Computed values

Crystal & Symmetry & System & Theory & Remark & Result \\
\hline
Au3Cu & I4/mmm, No. 139 & -2.4% biaxial strain in the (100) plane & EAM (force field) & - & strain energy per atom 3.542 meV per atom; average in-plane normal stress (+ tensile, − compressive) -1.841 GPa \\
CH2ClF & P21 & at 2 GPa & HSE06+D3 & without LO-TO splitting & highest optical phonon frequency at Γ 3238 cm⁻¹ \\
NaAuPbSe2 & P2/c & - & DSH+SOC & - & calculated band-gap energy 1.38 eV \\
Na2La4Ta2S11O & P1, No. 1 & at 6 GPa & HSE06 & - & calculated band-gap energy 2.04 eV \\